Computed values

osmium in P63/mmc, #194, substrate-free layer, 0.65 nm thick, parallel to the (0001) plane, 3 layers of atoms, upper face decorated with ordered hydrogen adatoms at an areal density of 7.7 nm⁻²; PBEsol + non-self-consistent spin-orbit coupling on rescaled r2SCAN geometries; N(E_F) per atom of the conductor 0.759 states/(eV atom)
HfSi2 in Cmcm, free-standing 0.58 nm diameter [001] nanowire, 6 atoms per repeat, as Hf2Si4; r2SCAN (remark: its moments are unsure; another spin state competes); electronic density of states at the Fermi energy, N(E_F) 0.247 states/(eV atom)
aluminum in Fm-3m, #225, random distribution of Hf on the Al sublattice, defect-to-lattice-site ratio 12.0:100; LDA on PBEsol geometries; electronic density of states at the Fermi energy, N(E_F) 0.46 states/(eV atom)
Cu2Al3 in P-3m1, #164, freestanding [0001]-oriented nanowire, 1.09 nm in diameter,, modeled as a periodic Al19Cu13 cell of 32 atoms; r2SCAN; electronic density of states at the Fermi energy, N(E_F) 0.230 states/(eV atom)